DFT results

With GLLB-SC, we obtain for antifluorite Na2Se [Fm-3m] (on the r2SCAN+rVV10 structure) a calculated least direct gap of 4.85 eV.
With LC-ωPBE, we obtain for GaInO3 II (on the r2SCAN structure) a calculated least direct gap of 8.97 eV. Measurements on GaInO3 (β-Ga2O3 type, C2/m) find a band gap of 3.3 eV (approximate).
With HSEsol, we obtain for Mn2ZnO4 [I41/amd] a calculated least direct gap of 3.10 eV. When it is measured, the band gap is 1.7 eV (spinel, p-type).
Calculations on PdAg2O2 [Immm] (on the r2SCAN structure) with QSGW with the vertex yield a calculated least direct gap of 2.18 eV.
Calculations on TlSe-type TlS with HSE06, corrected for spin-orbit coupling yield a calculated least direct gap of 1.40 eV. In experiments on TlS (TlS II, α-NaFeO2 type, R-3m), the optical gap is 1.0 eV (298 K, high-pressure phase retained at ambient pressure, uncertainty 0.1 eV, optical absorption).
Calculations on δ-Y2S3 (on the r2SCAN structure) with HSE06 with spin-orbit coupling yield a calculated least direct gap of 2.38 eV. In the lab, it shows a band gap of 2.58 eV (monoclinic).
With HSEsol, we obtain for Zn2GeO4 [R-3] a calculated least direct gap of 4.07 eV. Experimentally, it has a band gap of 4.68 eV.
With LDA, we obtain for 3R-ZrCl2 [R3m] a calculated least direct gap of 1.49 eV.